bare monoclinic HfO2(001), surface O atom (bonded to 2 Hf; 0.1 Å below the adsorbate-free surface's top heavy atom) beside intact adsorbed SiMe3(NHSiMe3), coverage 0.95 per nm² by r²SCAN on r²SCAN+rVV10 geometries (remark: the surface is metastable, as it has a lower form; at best metastable, as a reacted form is lower; a bond of the surface opens) => ground-state partial charge on O from Bader analysis -1.24 e, final-state partial charge on O from Bader analysis, including the charge of the core hole -0.74 e
hydroxylated (0001) slab of hexagonal La2O3 (OH coverage: 10.0 nm⁻²), surface O atom (bonded to 3 La; 1.0 Å below the adsorbate-free surface's top heavy atom) beside the adsorbed product of the step O-H* + ZnEt2 → O-ZnEt* + C2H6, coverage 0.83 per nm² by r²SCAN on r²SCAN+rVV10 geometries (remark: one of several forms of this termination; the surface is metastable, as it has a lower form; the product may have lower forms) => ground-state partial charge on O from Bader analysis -1.35 e
monoclinic ZrO2 (P21/c), vacancy–scandium complex (Vac(O)–Sc(Zr)), charge -1, on the O site with 4 Zr at 2.15 to 2.27 Å by r²SCAN (remark: the vacancy's electrons may be shared out unevenly) => QTAIM charge of a single O atom 2.9 Å away from the defect centre -1.32 e, QTAIM charge of a single O atom 3.0 Å away from the defect centre -1.35 e, QTAIM charge of a single Zr atom 3.1 Å away from the defect centre 2.35 e, O Bader charge (mean of 2 atoms, 3.2 Å from defect centre) -1.30 e, QTAIM charge of a single Zr atom 3.4 Å away from the defect centre 2.65 e, O Bader charge (mean of 2 atoms, 3.4 Å from defect centre) -1.38 e
SiO2(101) (α-cristobalite, OSiMe3: 2.4 nm⁻², OH: 2.4 nm⁻²), surface O atom (bonded to H and Si, and to Si of the adsorbate; 3.2 Å below the adsorbate-free surface's top heavy atom) beside intact adsorbed SiF2, coverage 0.61 per nm² by r²SCAN on r²SCAN+rVV10 geometries (remark: one of several forms of this termination; at best metastable, as a reacted form is lower) => ground-state partial charge on O from Bader analysis -1.50 e, final-state partial charge on O from Bader analysis, including the charge of the core hole -0.95 e